DFT results

crystal; symmetry; functional; result
trigonal BaO6PRh; P-31c; MS0; DOS within ~0.4 eV of EF 0.545 states/eV per atom
monoclinic Co2Fe5Ni5; C2/m; HSE06; "DOS within ~0.4 eV of EF 0.310 states/eV per atom; spin polarization near EF -30.16 %; largest atomic spin magnetic moment 3.327 Bohr magnetons"